DFT results

compound	symmetry	system	functional	remark	result
AlB4N5	R3m	-1% biaxial strain in the (10-10) plane	DFT (PBE)	-	theoretical lowest direct bandgap 3.878 eV
GeSi2N4	Imma, No. 74	biaxial ε_∥ = +0.8%, (001) plane	HSE06@PBE	-	theoretical bandgap 3.00 eV
Ni4FeLa	P-6m2, No. 187	biaxial ε_∥ = +1.2%, (11-20) plane	DFT (PBEsol)	-	net spin moment 0.62 μ_B/atom
Hf3ZrO8	P-4m2	-	GW (G0W0 from PBEsol)	-	theoretical bandgap 6.19 eV
SnSbCl	P3m1, No. 156	at 2 gigapascals	rVV10	doubtful	density of states within about 0.2 eV of the Fermi energy 0.290 states/eV per atom
InCa3	Fm-3m, No. 225	-	AM05	-	density of states within about 0.2 eV of the Fermi energy 0.707 states/eV per atom; avg. Fermi velocity v_F 4.165 10⁵ m/s
GeBr2	-	sheet	DFT (PBE)	-	min. optical phonon freq. at Γ (imag. as negative) 65.66 cm⁻¹
potassium metaarsenite (KAsO2)	Pbcm, No. 57	biaxial ε_∥ = +1%, (100) plane	PBE0@PBE	-	theoretical bandgap 5.83 eV